## lead fluoride [Fm-3m]
DFT (LDA) results
ΔEf: -2.51 eV atom⁻¹
measured: formation enthalpy -675.99 kJ/mol, or -2.3354 eV/atom (beta, 298.15 K)

## magnesium indium selenide [P-42m]
MS2 results
ΔEf: -0.79 eV atom⁻¹

## TaRhNiAu [I-4m2]
DFT-PBEsol results
ΔEf: -0.34 eV atom⁻¹

## Ti2S [P63/mmc]
BEEF-vdW results
ΔEf: -0.96 eV atom⁻¹

## NaAgN2O6 [R-3]
MACE-MPA-0 (machine-learned potential) results
ΔEf: -0.79 eV atom⁻¹

## TiAsPO6F2 [P3m1]
r2SCAN+D3(BJ) results
ΔEf: -2.42 eV atom⁻¹

## TaMn3Ge2C2 [P3m1]
SevenNet-l3i5 (machine-learned potential) results
ΔEf: -0.18 eV atom⁻¹

## B3AlP3Sb [Cm]
DFT-r2SCAN results
ΔEf: -0.19 eV atom⁻¹

## Hf2ZrGa3 [Cmmm]
OFR2 results
ΔEf: -0.47 eV atom⁻¹

## ordered Sn0.2Ge0.6Si0.2 [Imm2]
DFT-r2SCAN results
ΔEf: 0.06 eV atom⁻¹

## Ra3Sr3Se2O4 [P-1]
DFT-r2SCAN results
ΔEf: -2.45 eV atom⁻¹

## In2GaAlN4 [R3m]
PBEsol+D3 results
ΔEf: -0.62 eV atom⁻¹

## NaGaSe2O8 [C2/m]
DFT (LDA) results
ΔEf: -1.38 eV atom⁻¹

## MgLaAg2 [R-3m]
SCAN+rVV10 results
ΔEf: -0.33 eV atom⁻¹

## ZrTi4VN6 [P3m1]
optPBE-vdW results
ΔEf: -1.71 eV atom⁻¹

## Ag2ZrF6 [P-31m]
DFT (LDA) results
remark: doubtful: it includes the strain energy of another functional's geometry
ΔEf: -2.61 eV atom⁻¹